Within PET-OMAD-S (machine-learned potential), YMoN3 (Ama2) is found to have a B0 of 131 GPa. HfNb2Cr2N5 (Imm2) was studied in DFT-PBEsol, where its calculated density equals 8.920 g/cm3, its mean nearest-neighbour distance equals 2.108 Å, its unit-cell parameter a equals 3.070 Å, its length of lattice vector b equals 4.293 Å, its lattice parameter c equals 15.21 Å and its Hf-site bond length averaged over the 6 nearest neighbours equals 2.171 Å. Within hybrid DFT (HSE06), ZrNb2VN4 (P2/m) (spins alternating (001) planes) is found to have a total magnetic moment per atom of 0.0 μ_B/atom. Within r²SCAN+SOC, YZnAl (P6_3/mmc, No. 194) is found to have a DOS near EF (about ±0.4 eV) of 0.523 states/eV per atom. Within r²SCAN+D3(BJ)-ATM, Al7PAs4Sb2 (R3m) is found to have a hole conductivity effective mass (directional harmonic mean) of 0.312 m_0. Within TM, YZn2Ga6 (P6/mmm, No. 191) is found to have a DOS near EF (about ±0.2 eV) of 0.439 states/eV per atom. Within HLE17, MnTiCl6 (R-3) is found to have a largest single-site spin moment (m_max) of 4.614 μ_B. TiAg2Al (P4/mmm, No. 123) was studied in EAM (force field) (remark: doubtful: it relaxed to a cell whose proportions differ from the given one's by over 8%), where its B0 equals 102 GPa. CuNi (Pmma, No. 51) (at the lattice parameters of CuPt) was studied in DFT (r2SCAN), where its B0 equals 51 GPa. Within DFT (r2SCAN), Hf2Pt6B (Fm-3m, No. 225) is found to have an average volume per atom of 16 Å3/atom. AsNO (Cc, No. 9) was studied in DFT (r2SCAN), where its ΘD (elastic) equals 364.7 K. Within DFT (r2SCAN), YGa2 (Cmcm, No. 63) is found to have a calculated density of 5.907 g/cm3, a mean nearest-neighbour distance of 2.892 Å, a unit-cell parameter a of 4.532 Å, a length of lattice vector b of 14.71 Å, a lattice parameter c of 3.850 Å and a Ga-site bond length averaged over the 12 nearest neighbours of 3.171 Å. Within DFT (r2SCAN), TaCoNi2 (P4/mmm, No. 123) is found to have a formation energy per atom of -0.2 eV per atom. Within SCAN+rVV10, TaNbPd (P4/nmm, No. 129) (-1.5% (001) biaxial strain) is found to have a theoretical bandgap of 0.0 eV. Within rVV10, C4H4I2HgN2 (C2/c, No. 15) (at the lattice parameters of C4H4Br2HgN2) is found to have an effective mass of electrons of 1.01 m_0. Within hybrid DFT (HSE06), Gd2S2Te (P-3m1, No. 164) is found to have a largest single-site spin moment (m_max) of 6.870 μ_B. Co5AlSi4 (P4/mmm, No. 123) was studied in DFT-PBEsol, where its DOS near EF (about ±0.2 eV) equals 0.761 states/eV per atom and its largest single-site spin moment (m_max) equals 0.526 μ_B. Within DFT-PBEsol, MnAu2Ag6 (P-1, No. 2) (uniaxial strain ε = -2% along [100]) is found to have a unit-cell parameter a of 3.917 Å, a length of lattice vector b of 6.408 Å, a lattice parameter c of 6.517 Å, a calculated density of 12.31 g/cm3, a mean nearest-neighbour distance of 2.795 Å and a smallest first-neighbour distance of gold of 2.764 Å. CrMn2Cu (Fm-3m, No. 225) was studied in DFT (r2SCAN), where its total magnetic moment per atom equals 2.9 μ_B/atom. Within DFT (r2SCAN), SrZn5P4 (P-3m1, No. 164) is found to have a calculated density of 4.830 g/cm3, a mean nearest-neighbour distance of 2.512 Å, a unit-cell parameter a of 3.979 Å, a lattice parameter c of 13.50 Å and a mean distance between the Zn site and its first-shell neighbors of 2.524 Å. SnGeSc4Te8 (R3m, No. 160) was studied in PBEsol0, where its theoretical smallest direct gap equals 1.761 eV. Within DFT-PBEsol, KAt (P63/mmc) is found to have an average volume per atom of 58 Å3/atom. HoSH (P-6m2, No. 187) was studied in DFT-PBEsol, where its calculated density equals 7.696 g/cm3, its mean nearest-neighbour distance equals 2.348 Å, its unit-cell parameter a equals 3.677 Å, its lattice parameter c equals 3.648 Å and its S-site bond length averaged over the 12 nearest neighbours equals 2.799 Å. GeC (P3m1) (at 20 GPa) was studied in GFN1-xTB (tight binding), where its average volume per atom equals 11 Å3/atom. Within PBEsol+SOC, Pt3Ni4Si (P4/mmm, No. 123) (under 9 GPa) is found to have a total magnetic moment per atom of 0.2 μ_B/atom. Sn7S5Se2 (C2/m, No. 12) was studied in r²SCAN+rVV10, where its average volume per atom equals 25 Å3/atom. Within GW (G₀W₀@PBE), bromine (I4/mmm, No. 139) is found to have a theoretical bandgap of 0.0 eV. Sc2Ni6B (Fm-3m) (+2.4% uniaxial strain along [110]) was studied in HSE12s, where its average volume per atom equals 12 Å3/atom. Within r²SCAN+SOC, MgTaAu6 (P4/mmm) is found to have a DOS near EF (about ±0.2 eV) of 0.563 states/eV per atom. La2AgAuSn4 (Amm2) was studied in hybrid DFT (HSE06), where its theoretical bandgap equals 0.0 eV. Within hybrid DFT (HSE06), Ca2AgCuS2F2 (P-4m2, No. 115) (at the lattice parameters of Sr2AgCuS2F2) is found to have a mean nearest-neighbour distance of 2.511 Å and a Ca-site bond length averaged over the 4 nearest neighbours of 2.408 Å. MgLa2CoCd (P4/mmm, No. 123) was studied in MACE-MPA-0 (machine-learned potential) (remark: without LO-TO splitting), where its highest optical phonon frequency at Γ equals 313 cm-1.